| compound | space group | functional | compression modulus [GPa] |
|---|---|---|---|
| SrAl2ThO6 | No. 63 | r2SCAN | 200 |
| 6H-barium metagermanate | - | r2SCAN | 156 |